{"formula": "monoclinic Al2Ge2O7", "sg": "C2/c", "case": "Ga(Ge) center, at the allowed chemical potentials that minimize its formation energy", "xc": "r2SCAN with HSE06 band edges", "defect formation energy at the valence band maximum (q = +1) [eV]": 1.59, "defect formation energy at the valence band maximum (q = 0) [eV]": 2.09, "defect formation energy at the valence band maximum (q = -1) [eV]": 3.75}
{"formula": "monoclinic CuSrSbOSe2", "sg": "P21/m", "case": "H(i) center, at the allowed chemical potentials that minimize its formation energy", "xc": "r2SCAN with HSE06 band edges", "remark": "further charges may be stable", "defect formation energy at the valence band maximum (q = +1) [eV]": 0.56, "defect formation energy at the valence band maximum (q = 0) [eV]": 1.86, "defect formation energy at the valence band maximum (q = -1) [eV]": 3.04}